Calculated properties

C5H5F3N2O3 [P2_1/c]
functional: r2SCAN+rVV10
hole mass (along a): 2.8 m_e
hole mass (normal to the ab plane): 31 m_e
hole mass (along b): 42 m_e